Task: estimate the DFT-PBEsol result for LaTiNO₂ (Pmma).
Answer: atomic volume 12.1 Å3/atom

Q: What does SCAN0 give for C₈H₁₂N₄ (P-1) (ε_[001] = -2.4%, uniaxial)?
A: The calculated VBM–CBM gap is 5.83 eV.

Task: estimate the DFT-PBEsol result for ScInC₃N₆ (Cm).
Answer: atomic volume 11.2 Å3/atom

Task: estimate the DFT-r2SCAN result for Ni₂CuAuSe₈ (C2/m).
Answer: formation energy from the elements -0.19 eV/atom

Q: What does PBEsol+DMFT give for Pt₂MoS₄Se₂ (P-6m2)?
A: The largest local d moment surviving at long times in the paramagnet is 0.037 Bohr magnetons, the maximum short-time (τ = 0) d-shell moment is 1.768 Bohr magnetons and the mass enhancement m*/m is 1.004.

Task: estimate the DFT-HSE06 result for B₂CO (I-42d).
Answer: calculated minimum direct band gap 5.037 eV and directional harmonic mean hole mass ⟨1/m_h*⟩⁻¹ 0.651 m0

Q: What does DFT-HSE06 give for Ba2NiAg3Si2 (P3m1)?
A: The atomic volume is 24.1 Å3/atom.

Task: estimate the r²SCAN+rVV10 result for Sn₃HfS₃Se₅ (P3m1) (biaxial ε_∥ = -2%, (0001) plane).
Answer: median of the energy distribution of optical transitions 5.021 eV, E_strained − E_unstrained 9.897 meV/atom and half-trace of the in-plane stress tensor (compression negative) -3.233 GPa

Q: What does PET-OMat-S (machine-learned potential) give for SmCuGe (P4/nmm) (remark: not the ground state)?
A: The polycrystalline shear modulus in the Voigt-Reuss-Hill approximation is 47.95 GPa, the polycrystalline Young's modulus (Hill) is 120.8 GPa, the elastic modulus C11 is 146.8 GPa, the elastic modulus C12 is 40.86 GPa, the elastic modulus C13 is 59.57 GPa and the elastic modulus C33 is 139.6 GPa.

Q: What does OFR2 give for L1₁-ordered PtCu?
A: The atomic volume is 13.5 Å3/atom.

Q: What does v2-sregTM give for HfZrMn₄ (F-43m) (parallel spin configuration)?
A: The calculated VBM–CBM gap is 0.00 eV.

Q: What does PET-OMat-S (machine-learned potential) give for Ga₄NP₂As (Cm) (ε_[001] = +1.5%, uniaxial)?
A: The E_strained − E_unstrained is 1.587 meV/atom and the longitudinal stress in uniaxial tension (+) or compression (−) is 1.875 GPa.

Q: What does PET-OMAD-S+D3(BJ) (machine-learned potential) give for SiHBr₃ (P6₃) (pressure: 2 GPa) (remark: without LO-TO splitting)?
A: The top zone-centre optical mode is 2262 cm-1.

Task: estimate the PET-OMat-S (machine-learned potential) result for Pd₂AuIn (P4/mmm).
Answer: elastic modulus C44 63.68 GPa, Poisson's ratio (Voigt–Reuss–Hill average) 0.343, polycrystalline longitudinal sound velocity 3.957 km/s, polycrystalline shear wave velocity 1.937 km/s and θ_D from elastic constants 251.3 K

Q: What does DFT-PBEsol give for CoPt4Ni3 (I4/mmm)?
A: The net magnetic moment μ is 0.68 μ_B/atom.

Q: What does DFT-r2SCAN give for BaSrRh₂O₆ (P3m1)?
A: The atomic volume is 14.0 Å3/atom.